r2SCAN+rVV10 run on MgPdO3 (P21/c), (001) surface finished: γ_surf = 1.7 J/m2
r²SCAN run on orthorhombic TlInO₂ (Ima2, No. 46) finished: shear modulus μ = 19 GPa, modulus of elasticity in tension = 51 GPa
the Bethe-Salpeter equation (on r2SCAN's bands) run on monoclinic Rb₆PdGe₄Cl₂₄ (Cm, No. 8) finished: Bethe-Salpeter binding energy Eb of the first singlet exciton = 2.153 eV, energy of the lowest singlet exciton relative to the lowest triplet = 552.2 meV, energy difference ΔE between the first non-dark singlet state and the lowest singlet state = 1970 meV
r²SCAN run on orthorhombic Mn₂CoIr₆Ga₂Ge (Immm, No. 71) finished: magnetization M = 0.9 μB/atom